At the r2SCAN+rVV10 level, a neutral hafnium vacancy defect (Vac_Hf) (site 2 of 2) in Hf3GeO8 (P2/m) (24-atom cell) shows a net spin magnetization integrated over the cell of 4 μB and a largest atomic spin magnetic moment of 0.726 μB.

According to r²SCAN, ordered CdS0.2Se0.8 (I-4m2) has an electron band mass of 0.10 m₀.